Computed values

Formula  Case  Method  Remark  Result
reaction Al(N(CH3)2)(CH3)* → Al(CH3)* + N(CH3)2* on Mo(111)  -  RPBE//rev-vdW-DF2  this method puts whole depositions too far uphill  surface reaction energy ΔE, each adsorbate in its own cell 0.21 eV
H-elimination step SiH₃N(C(CH₃)(NCH₃))(CH₃)(ad) → SiH₂N(C(CH₃)(NCH₃))(CH₃)(ad) + H(ad) on Ru(101̄5)  -  r²SCAN+rVV10//rev-vdW-DF2  not checked against measurements  surface reaction energy ΔE, each adsorbate in its own cell -0.30 eV
WO₂(CH₃)Cl* fragmentation step giving WO₂Cl* + CH₃* on an W(110) slab  -  r²SCAN+rVV10//rev-vdW-DF2  this method puts whole depositions too far uphill  surface reaction energy ΔE, each adsorbate in its own cell -0.63 eV
a-SiO₂ with a free-OH surface coverage of 1.4 groups/nm²  etch step (*O)2SiF2 + HF(g) + HF(g) → (*O)SiF3 + *OH + HF(g) (HF breaking the Si-O back bond, with a second HF as the proton's relay; once the site has reacted with 1 HF), reacting Si: initial d(Si-F) = 1.58, 1.58 Å, d(Si-O) = 1.59, 1.60 Å, 1.60 Å bond broken, 1.45 nm² supercell  HSE06-D3(BJ)//r²SCAN+rVV10 with a ωB97M-V cluster correction  not checked against measurements; one patch of a glass that a learned potential made; one site of one small amorphous model; the surface is metastable, as it has a lower form  energy of reaction for infinitely separated reactants and products -0.37 eV; ΔE (separated reactants → adsorbed products) -0.82 eV
the reaction AlH(acac)* → Al(acac)* + H* on Rh(111)  acac: acetylacetonate  optB88-vdW//rev-vdW-DF2  this method puts whole depositions too far uphill  surface reaction energy ΔE, each adsorbate in its own cell 0.05 eV
otherwise H-saturated Si(110)  reaction GaCl3(g) → GaCl2* + Cl* (dissociative adsorption) at two bonded surface atoms (bare Si and bare Si), surface cell area 1.25 nm²  RPBE//r²SCAN+rVV10  not checked against measurements  ΔE_rxn from the separated reactants to the product -1.83 eV
amorphous Si3N4 with 4.3 NH2 and 4.3 NH per nm²  reaction [C4H10O3Si]H* + HfCl4 → [C4H10O3Si]HfCl3* + HCl at a full inhibitor layer of butyltrihydroxysilane (bound by Si(nBu)(OH)3 + NH2* → SiC4H11O3* + NH3; 3.4 per nm²), less one molecule per cell,, 1.16 nm² cell  rev-vdW-DF2//r²SCAN+rVV10  not checked against measurements; its edge-sharing tetrahedra may be unusually reactive; one patch of a glass that a learned potential made; the reference layer relaxed to a lower form; the slab has a lower form  ΔE, separated reactants → adsorbed products -0.75 eV; reaction energy including product desorption, relative to the separated reactants -0.42 eV